First-principles data

crystal  space group  system  theory  remark  result
InGaSb2  C2, No. 5  -  PET-OMAD-S (machine-learned potential)  -  V/N 31.5 A^3/atom
InGa3Al2N6  P3m1  S substituting for N (site 5 of 6), 1 in 18  GGA-PBE  doubtful  total spin moment per cell 0.124 Bohr magnetons; highest spin moment of any atom 0.008 Bohr magnetons